DFT results

## Li2HfMoO6 in R3, -0.5% uniaxial strain along [0001]
DFT-PBEsol results
mean transverse strain: 0.152 %